DFT results

## B2Cu2S3Se (space group C2), gap: HSE06, wavelength: 589, thickness: 500
r²SCAN+rVV10 with independent particles and HSE06's gap results
polarization anisotropy of the absorption onset: 0.22 eV
α(589 nm): 0.00 per μm
photovoltaic efficiency limit for an absorber thickness of 500 nm: 2.4 %
IPA optical dielectric constant: 7.49

## Cd4BeTe5 (space group I-4), gap: HSE06, wavelength: 589, thickness: 30
r²SCAN with independent particles and HSE06's gap results
polarization anisotropy of the absorption onset: 0.02 eV
α(589 nm): 2.09 per μm
photovoltaic efficiency limit for an absorber thickness of 30 nm: 6.03 %
IPA optical dielectric constant: 7.17

## O13Sr2Ti6 (space group C2/m)
r²SCAN+U with independent particles and r²SCAN+U's gap results
polarization anisotropy of the absorption onset: 0.29 eV
IPA optical dielectric constant: 7.47
α(589 nm): 4.50 per μm
photovoltaic efficiency limit for an absorber thickness of 50 nm: 11.9 %

## MoNa3O4 (space group Pmn21)
r²SCAN+U with independent particles and r²SCAN+U's gap results
polarization anisotropy of the absorption onset: 0.06 eV
IPA optical dielectric constant: 3.22
α(589 nm): 0.44 per μm
photovoltaic efficiency limit for an absorber thickness of 50 nm: 2.3 %

## In2O7Ti2 (space group C2/m), gap: HSE06, wavelength: 589, thickness: 500
r²SCAN with independent particles and HSE06's gap results
polarization anisotropy of the absorption onset: 0.14 eV
α(589 nm): 0.00 per μm
photovoltaic efficiency limit for an absorber thickness of 500 nm: 0.0 %
IPA optical dielectric constant: 3.90
constringence: 29.5

## Ga2GeTe (space group I-42d), gap: HSE06, wavelength: 589, thickness: 500
r²SCAN with independent particles and HSE06's gap results
polarization anisotropy of the absorption onset: 0.08 eV
α(589 nm): 12.89 per μm
photovoltaic efficiency limit for an absorber thickness of 500 nm: 27.8 %
IPA optical dielectric constant: 12.74

## Cu2FeNa3O6 (space group C2/m)
r²SCAN+U with independent particles and r²SCAN+U's gap results
polarization anisotropy of the absorption onset: 0.89 eV
IPA optical dielectric constant: 12.20
α(589 nm): 9.19 per μm
photovoltaic efficiency limit for an absorber thickness of 30 nm: 0.031 %

## alpha-Cu3O8V2
r²SCAN+U with independent particles and r²SCAN+U's gap results
polarization anisotropy of the absorption onset: 0.41 eV
IPA optical dielectric constant: 5.49
α(589 nm): 2.62 per μm

## PbMn2Cl6 (space group P-31m), gap: HSE06, wavelength: 589, thickness: 500
r²SCAN+U+rVV10 with independent particles and HSE06's gap results
polarization anisotropy of the absorption onset: 0.07 eV
α(589 nm): 0.00 per μm
photovoltaic efficiency limit for an absorber thickness of 500 nm: 0.0 %
IPA optical dielectric constant: 3.71
constringence: 24.9

## CrFeO6Y2 (space group P21/c), gap: own, wavelength: 589, thickness: 500
r²SCAN+U with independent particles and r²SCAN+U's gap results
polarization anisotropy of the absorption onset: 0.13 eV
α(589 nm): 0.77 per μm
photovoltaic efficiency limit for an absorber thickness of 500 nm: 18.8 %
IPA optical dielectric constant: 5.21

## Li4Mo3O8 (space group C2)
r²SCAN+U with independent particles and r²SCAN+U's gap results
polarization anisotropy of the absorption onset: 2.05 eV
IPA optical dielectric constant: 4.87
α(589 nm): 1.74 per μm
photovoltaic efficiency limit for an absorber thickness of 50 nm: 3.4 %

## CsO3Pa (space group Pm-3m), gap: own, wavelength: 589, thickness: 500
r²SCAN with independent particles and r²SCAN's gap results
polarization anisotropy of the absorption onset: 0.00 eV
α(589 nm): 0.00 per μm
photovoltaic efficiency limit for an absorber thickness of 500 nm: 0.5 %
IPA optical dielectric constant: 4.67
constringence: 17.0

## monoclinic double perovskite NbO6Sr2Y, gap: HSE06, wavelength: 589, thickness: 500
r²SCAN with independent particles and HSE06's gap results
polarization anisotropy of the absorption onset: 0.03 eV
α(589 nm): 0.00 per μm
photovoltaic efficiency limit for an absorber thickness of 500 nm: 0.0 %
IPA optical dielectric constant: 4.01
constringence: 32.4

## o-N4Zr3
r²SCAN with independent particles and HSE06's gap results
polarization anisotropy of the absorption onset: 0.23 eV
IPA optical dielectric constant: 8.79
photovoltaic efficiency limit for an absorber thickness of 500 nm: 16.9 %
α(589 nm): 0.22 per μm

## CdSe8Zn7 (space group F-43m)
r²SCAN with independent particles and HSE06's gap results
polarization anisotropy of the absorption onset: 0.00 eV
IPA optical dielectric constant: 6.10

## CaNa2O12P4 (space group P4/nbm), gap: HSE06, wavelength: 589, thickness: 500
r²SCAN with independent particles and HSE06's gap results
polarization anisotropy of the absorption onset: 0.10 eV
α(589 nm): 0.00 per μm
photovoltaic efficiency limit for an absorber thickness of 500 nm: 0.0 %
IPA optical dielectric constant: 2.48
constringence: 82.1